Compound; System; Theory; Remark; Result
bare Mo(110) surface; "surface Mo atom (bonded to 10 Mo, and to Se of the adsorbate; level with the adsorbate-free surface's top heavy atom; one of 3 alike) beside reacted H2Se (split into Se (on Mo) and 2 × H (on Mo)), adsorbate coverage of 0.89 per nm²"; r²SCAN on r²SCAN+rVV10 geometries; other products may be lower; "net Bader charge of the molybdenum atom in the ground state 0.13 e; net Bader charge of the core-ionized molybdenum atom, core-hole charge included -0.32 e; range of initial-state Mo 3d5/2 core-level shifts among like atoms (max − min) 0.07 eV"
rearranged model of free-OH-bearing amorphous SiO2 with HF adsorbed at an areal density of 0.7 nm⁻²; 1.45 nm² supercell; r²SCAN+rVV10; "a rebuilt layer, which a real surface needn't reach; from a provisional projection; one patch of a glass that a learned potential made"; "initial mean ICOHP of intact Si–O backbonds, surface Si later bonded to 1 added F -8.47 eV; ICOHP_avg,after of retained Si–O back bonds for surface Si coordinated by 1 added F -8.76 eV"
dissociation of adsorbed Mo(NH3)F2 into adsorbed Mo(NH2)F2 and H on Mo/N-terminated β-Mo2N(001); -; rev-vdW-DF2; this method puts whole depositions too far uphill; ΔE of reaction with adsorbates at infinite separation -0.58 eV
neutral Ar atom interacting with a neutral Hf atom in vacuum; most stable electronic state found within the spin-unrestricted approach; scalar-relativistic LDA; unlike r2SCAN's; "net unpaired electron count at an internuclear distance of 0.4 Å 0.00; net unpaired electron count at an internuclear distance of 1 Å 0.00; net unpaired electron count at an internuclear distance of 1.1 Å 2; net unpaired electron count at an internuclear distance of 1.2 Å 2; net unpaired electron count at an internuclear distance of 1.3 Å 2; net unpaired electron count at an internuclear distance of 1.4 Å 2"